First-principles data

GAM gives a neutral vacant Cu site in barium cuprate (BaCuO2) (P4/mmm, #123) (32-atom supercell, referenced to the pure elements) (remark: doubtful: it includes the strain energy of another functional's geometry) a defect formation energy of 1.12 eV.
GGA-PBEsol gives a B dopant on a S site (next to 1 Ca and 3 Mo) in Chevrel phase Mo6CaS8 (1 in every 16 substituted) a substitution energy of 4.22 eV.
mBEEF predicts that a K dopant on a La site (site 1 of 2) in cubic lanthanum oxide (1 in every 16 substituted) (remark: doubtful: it includes the strain energy of another functional's geometry) has a substitution energy of 8.97 eV.
r²SCAN predicts that a (11-20)-oriented surface of niobium gallium carbide (Nb2GaC) (R-3m, #166) (6.2 Å thin film) has a work function of 3.59 eV.
HSE06+D3(BJ) predicts that a (010)-oriented LaCO surface (C2/m, #12) (5.9 Å thin film) has a computed smallest direct gap of 4.201 eV.
PET-OMAD-S (machine-learned potential) gives a neutral vacant Cd site (site 2 of 4) in ordered Mg0.2Cd0.8Se0.2Te0.8 (Cm, #8) (30-atom supercell, referenced to the pure elements) a defect formation energy of 2.50 eV.
optB88-vdW gives a Ba dopant on a Ca site in calcium orthostannate (Ca2SnO4) (Pbam, #55) (1 in every 8 substituted) (remark: doubtful: it includes the strain energy of another functional's geometry) a substitution energy of 1.64 eV.
GW (G0W0@r2SCAN) predicts that ScInCrO6 (Fmm2) has a median energy of the optical transitions of 7.764 eV.
GGA-PBEsol predicts that neutral Sc on the Al site in AlInSc4N6 (Pmm2, #25) (48-atom supercell, referenced to the pure elements) has a defect formation energy of -1.93 eV.
GGA-PBEsol predicts that a Li dopant on a Pb site in lead(II) oxide (PbO) (I4/m, #87) (1 in every 12 substituted) (remark: doubtful: it includes the strain energy of another functional's geometry) has a substitution energy of -0.75 eV.
HSE gives a S dopant on an O site in FeLa2LiO6 (R-3, #148) (1 in every 24 substituted) (remark: not the ground state) a computed widest gap near the Fermi level of 2.047 eV, a computed gap between filled and empty levels of 2.047 eV, a net spin moment of the cell of 12 μB and a largest spin moment on one atom of 2.791 μB.
PBEsol+DMFT gives Mn5Si (P-62m) a largest lasting moment of a d shell in the paramagnet of 0.550 μB, a largest instantaneous moment of a d shell of 2.086 μB and a mass enhancement of the quasiparticles of 1.621.
GGA-PBEsol gives a (11-20) film of YPd2Sb (about 11 Å thick (on the ordered crystal's own axes), with Ag for the outermost Pd) a computed band gap of 0.00 eV.
GGA-PBEsol predicts that potassium nitride (K3N) (P6_3/mcm, #193) has a density of states within about 0.4 eV of the Fermi level of 0.828 states/eV per atom.
vdW-DF-C09 gives InTi8 (I4/mmm, #139) a density of states within about 0.2 eV of the Fermi level of 1.226 states/eV per atom.
HSE03 gives a (10-10)-oriented Ga3FeMg2 surface (P6_3/mmc, #194) (4.5 Å thin film) (remark: doubtful) a spin polarisation near the Fermi level of 24.94 %.
PET-OMAD-S (machine-learned potential) gives a (001)-oriented CuTiSb surface (I4/mmm, #139) (13.4 Å thin film) a surface energy of 0.82 J/m².
r²SCAN gives Al2Si2S3O3 (P1, #1) a hole mass (harmonic mean over directions) of 1.256 m_e, a shear modulus (Hill average) of 60.31 GPa, a Young's modulus (Hill average) of 152.0 GPa, a Poisson's ratio (Hill average) of 0.260, a longitudinal speed of sound in a polycrystal of 7.965 km/s and a transverse speed of sound in a polycrystal of 4.534 km/s.
vdW-DF3-opt1 predicts that Ti3C2Si (P63/mmc) has a density of states within about 0.4 eV of the Fermi level of 0.308 states/eV per atom.
HSE predicts that ZnK2Si2O6 (C222_1, #20) has a computed widest gap near the Fermi level of 5.820 eV and a computed gap between filled and empty levels of 5.820 eV.
HSE gives InSiO3 (P-31m, #162) a lattice constant a of 4.744 Å, a lattice constant c of 6.818 Å, a density of 4.771 g/cm³, a mean distance to the nearest neighbour of 1.841 Å and a shortest distance between two atoms of 1.779 Å.
GGA-PBEsol predicts that Ga4B2As5Sb (P3m1, #156) has an elastic constant C33 of 181.3 GPa, an elastic constant C44 of 39.20 GPa, a Poisson's ratio (Hill average) of 0.254 and a Vickers hardness (empirical estimate) of 6.940 GPa.
r²SCAN gives a (110)-oriented RuCr3 surface (P4/mmm, #123) (4.0 Å thin film) (remark: doubtful) a mean distance to the nearest neighbour of 2.555 Å, a distance between the film's outermost nuclei of 2.152 Å and a shortest distance between two atoms of 2.549 Å.
GGA-PBEsol predicts that Au2V4CN (P-3m1, #164) has an energy of formation of -0.63 eV per atom.
BEEF-vdW gives Cu5CoY6 (Immm, #71) (remark: doubtful: it includes the strain energy of another functional's geometry) an energy of formation of -0.25 eV per atom.
AM05 gives a Sc dopant on a Hf site in Ag3HfS4 (P-43m, #215) (1 in every 4 substituted) (remark: doubtful: it includes the strain energy of another functional's geometry) a substitution energy of 1.18 eV.
SevenNet-0 (machine-learned potential) predicts that Ni substituting for Al (site 1 of 2) in WPt12Al3 (P4/mmm) (1 in 6) has a substitution energy of 2.55 eV.
GGA-PBEsol predicts that the (10-10) surface of Ti3Cu4Ge2 (P-62m) (15.9 Å film) has a density of states within about 0.2 eV of the Fermi level of 0.614 states/eV per atom.
rVV10 predicts that a neutral vacant As site in As2Te5 (C2/m, #12) (35-atom supercell) has a density of states within about 0.4 eV of the Fermi level of 0.405 states/eV per atom.
rev-vdW-DF2 gives a neutral Se-on-Pt antisite (site 1 of 4) in TiPt4S3Se7 (P3m1) (45-atom cell) (remark: doubtful: the average over energy may be far from the value at the Fermi level itself, and can even change the other way) a density of states within about 0.4 eV of the Fermi level of 0.238 states/eV per atom.
DFT-LDA gives a (110)-oriented CuY3 surface (P4/mmm, #123) (12.2 Å thin film) a work function of 2.43 eV.
r2SCAN+SOC gives a neutral Mo vacancy (site 2 of 2) in Mo2IrRh (Pmm2) (32-atom cell, from the pure elements) a defect formation energy of 2.97 eV.